{"compound": "amorphous SiO₂ (OH/Si = 1/6, modeled as Si₃₆O₇₅H₆)", "system": "one H2O molecule, at one cell's lowest site, centred 2.35 Å from the nearest atom of the undisturbed glass, closest contact O to H 1.59 Å", "method": "r²SCAN on r²SCAN+rVV10 geometries", "remark": "not checked against measurements; the glass is a bond-switching model", "incorporation energy relative to the isolated gas species (negative if bound) [eV]": -0.61}
{"compound": "organosilicate glass (SiCOH) with two methyl groups to three Si (modelled as Si27C18O45H54)", "system": "one NH3 molecule, at one cell's lowest site, centred 2.29 Å from the nearest atom of the undisturbed glass, closest contact N to Si 2.03 Å", "method": "rev-vdW-DF2 on r²SCAN+rVV10 geometries", "remark": "not checked against measurements; the glass is a bond-switching model", "incorporation energy relative to the isolated gas species (negative if bound) [eV]": -0.47}
{"compound": "TiTaN₂", "space_group": "I4₁/amd, no. 141", "system": "tantalum-site molybdenum (MoTa), an ordered alloy", "method": "RPBE on r²SCAN geometries", "remark": "not checked against measurements", "E_sol(Mo), μ_Mo = E_bulk(Mo), μ_Ta = E_bulk(Ta) [eV]": 1.43}
{"compound": "ruthenium", "space_group": "P6₃/mmc, no. 194", "system": "interstitial boron (Bᵢ), most stable site, B next to 6 Ru, B taken from α-rhombohedral B", "method": "r²SCAN+rVV10 on rescaled r²SCAN geometries", "remark": "the same calculation in r2SCAN missed its lab check on heats of solution", "heat of solution without zero-point correction [eV]": 1.02}
{"compound": "Pd interstitial in a-Ta₅₀Si₂₀N₃₀", "system": "relaxed from the largest voids, mean over sites", "method": "RPBE on r²SCAN geometries", "remark": "not checked against measurements; a learned potential made the glass; the glass settled further at some sites", "formation energy with μ_Pd = E(bulk Pd) [eV]": -0.18}
{"compound": "V interstitial in a-SiO₂", "system": "charge +1, Fermi level at mid-gap, mean over cells' lowest sites", "method": "DD-PBE0 on r²SCAN geometries", "remark": "not checked against measurements; a learned potential made the glass", "solution energy referenced to the isolated V atom [eV]": -3.12}
{"compound": "trinickel aluminide", "space_group": "Pm3̄m, no. 221", "system": "interstitial oxygen (Oᵢ), most stable site, O next to 4 Ni and 2 Al, O taken from O2 gas", "method": "r²SCAN+rVV10 on rescaled r²SCAN geometries", "remark": "not checked against measurements; run without spin, though r2SCAN would give the crystal moments", "heat of solution without zero-point correction [eV]": -0.50, "heat of solution with the ZPE correction calculated in r2SCAN [eV]": -0.47}
{"compound": "Al", "space_group": "Fm-3m", "system": "interstitial B, most stable site, B next to 6 Al, B taken from B2H6 with release of H2", "method": "RPBE on rescaled r²SCAN geometries", "remark": "the same calculation in r2SCAN missed its lab check on heats of solution", "heat of solution without zero-point correction [eV]": 1.61, "heat of solution with the ZPE correction calculated in r2SCAN [eV]": 1.29}
{"compound": "a-SiCN:H (21 at.% H, Si₄₆N₃₂C₂₆H₂₈)", "system": "one triplet O2 molecule, at one cell's lowest site, centred 2.49 Å from the nearest atom of the undisturbed glass, closest contact O to H 2.44 Å", "method": "PBE0-D3(BJ) on r²SCAN+rVV10 geometries", "remark": "not checked against measurements; the glass is a bond-switching model; the search can miss sites where the gas takes an electron or reacts; for the intact gas, which may also react with the glass", "incorporation energy relative to the isolated gas species (negative if bound) [eV]": -0.19}
{"compound": "single Li impurity atom in fluorosilicate glass (FSG) (SiOF) with 7% F", "system": "charge +1, Fermi level at mid-gap, mean over cells' lowest sites", "method": "HSE06 on r²SCAN geometries", "remark": "not checked against measurements; the glass is a bond-switching model", "solution energy referenced to the isolated Li atom [eV]": -3.72}
{"compound": "Mo2N", "space_group": "I41/amd", "system": "Au on Mo's site, rich limits set by the pure elements or spontaneous vacancies, ignoring other compounds", "method": "optB86b-vdW on r²SCAN geometries", "remark": "not checked against measurements; the host's order may not be its lowest; the perfect host can distort, which makes this less sure; may not be converged with the cell's size", "solution energy of Au under Mo-rich conditions, relative to bulk Au [eV]": 1.45, "solution energy of Au under N-rich conditions, relative to bulk Au [eV]": 1.20}
{"compound": "iridium", "space_group": "Fm3̄m, no. 225", "system": "interstitial bromine (Brᵢ), most stable site, Br next to 4 Ir, Br taken from HBr with release of H2", "method": "r²SCAN+rVV10 on rescaled r²SCAN geometries", "remark": "not checked against measurements; the small cell strains the interstitial, raising its energy", "heat of solution without zero-point correction [eV]": 11.55, "heat of solution with the ZPE correction calculated in r2SCAN [eV]": 11.59}
{"compound": "tungsten carbide", "space_group": "P6̄m2, no. 187", "system": "interstitial oxygen (Oᵢ), most stable site, O next to 3 W and 6 C, O taken from O2 gas", "method": "PBEsol on rescaled r²SCAN geometries", "remark": "not checked against measurements", "heat of solution without zero-point correction [eV]": 2.09, "heat of solution with the ZPE correction calculated in r2SCAN [eV]": 2.18}
{"compound": "amorphous Si4O5N2", "system": "one Xe atom, at one cell's lowest site, centred 2.58 Å from the nearest atom of the undisturbed glass, closest contact Xe to O 2.91 Å", "method": "r²SCAN+rVV10", "remark": "not checked against measurements; a learned potential made the glass", "incorporation energy relative to the isolated gas species (negative if bound) [eV]": 0.57, "zero-point energy correction to the solution energy [eV]": 0.02}
{"compound": "titanium", "space_group": "P6₃/mmc, no. 194", "system": "N trapped at a vacancy, N next to 6 Ti, including the vacancy's formation, N taken from N2 gas", "method": "r²SCAN+rVV10 on rescaled r²SCAN geometries", "remark": "not checked against measurements; a site further from the vacancy may bind it more", "heat of solution without zero-point correction [eV]": -1.82, "heat of solution with the ZPE correction calculated in r2SCAN [eV]": -1.80}
{"compound": "C₉₆H₅₄ model of a-C:H at 36 at% H", "system": "one N2 molecule, at one cell's lowest site, centred 2.86 Å from the nearest atom of the undisturbed glass, closest contact N to H 2.62 Å", "method": "PBE0-D3(BJ) on r²SCAN+rVV10 geometries", "remark": "not checked against measurements; the glass is a bond-switching model; for the intact gas, which may also react with the glass", "incorporation energy relative to the isolated gas species (negative if bound) [eV]": -0.32}
{"compound": "an extra Pb atom in organosilicate glass (SiCOH) with two methyl groups to three Si", "system": "charge 0, mean over cells' lowest sites", "method": "r²SCAN+rVV10 on r²SCAN geometries", "remark": "not checked against measurements; the glass is a bond-switching model", "formation energy with μ_Pb = E(bulk Pb) [eV]": 2.19, "solution energy referenced to the isolated Pb atom [eV]": -0.90}
{"compound": "Ti2AlN", "space_group": "P63/mmc", "system": "H trapped at a vacancy of N, H next to 6 Ti, including the vacancy's formation, H taken from H2 gas, removed N referred to the pure element", "method": "PBEsol on rescaled r²SCAN geometries", "remark": "not checked against measurements", "heat of solution without zero-point correction [eV]": 3.96, "heat of solution with the ZPE correction calculated in r2SCAN [eV]": 3.99}
{"compound": "WN", "space_group": "Pm-3m", "system": "interstitial Ru", "method": "PBEsol on r²SCAN geometries", "remark": "not checked against measurements", "heat of solution of Ru from bulk ruthenium [eV]": 1.66}
{"compound": "tungsten", "space_group": "Pm3̄n, no. 223", "system": "interstitial fluorine (Fᵢ), most stable site, F next to 5 W, F taken from HF with release of H2", "method": "r²SCAN+rVV10 on rescaled r²SCAN geometries", "remark": "not checked against measurements", "heat of solution without zero-point correction [eV]": 4.75, "heat of solution with the ZPE correction calculated in r2SCAN [eV]": 4.71}
{"compound": "Al3Sc", "space_group": "Pm-3m", "system": "interstitial S, most stable site, S next to 5 Al, host Al displaced off the lattice sites, S taken from H2S with release of H2", "method": "r²SCAN+rVV10 on rescaled r²SCAN geometries", "remark": "not checked against measurements", "heat of solution without zero-point correction [eV]": 2.14, "heat of solution with the ZPE correction calculated in r2SCAN [eV]": 2.04}
{"compound": "densified SiO₂ glass", "system": "one Kr atom, at one cell's lowest site, centred 2.77 Å from the nearest atom of the undisturbed glass, closest contact Kr to O 2.93 Å", "method": "r²SCAN on r²SCAN+rVV10 geometries", "remark": "not checked against measurements; the glass is a bond-switching model", "incorporation energy relative to the isolated gas species (negative if bound) [eV]": 0.58}
{"compound": "tantalum hemicarbide", "space_group": "P3̄m1, no. 164", "system": "tantalum-site silicon (SiTa), rich limits set by the pure elements or spontaneous vacancies, ignoring other compounds", "method": "PBEsol on r²SCAN geometries", "remark": "not checked against measurements", "solution energy of Si under Ta-rich conditions, relative to bulk Si [eV]": 2.77, "solution energy of Si under C-rich conditions, relative to bulk Si [eV]": 1.77}
{"compound": "La interstitial in a-Al₂SiO₅", "system": "charge +1, Fermi level at mid-gap, mean over cells' lowest sites", "method": "r²SCAN", "remark": "not checked against measurements; a learned potential made the glass", "formation energy with μ_La = E(bulk La) [eV]": -2.08, "solution energy referenced to the isolated La atom [eV]": -6.01}